Simulation summary

Calculations on NbW3Se3S5 (Pm) with r2SCAN+D3(BJ) (remark: doubtful: the cell and its end members may not have kept one structure) yield a mixing energy relative to NbW3Se8 and NbW3S8 in the Pm structure of -3.366 meV/atom.
With r²SCAN, we obtain for NbW3Se2S6 (Pm) (remark: doubtful: it includes the strain energy of another functional's geometry) a mixing energy relative to NbW3Se8 and NbW3S8 in the Pm structure of -8.101 meV/atom.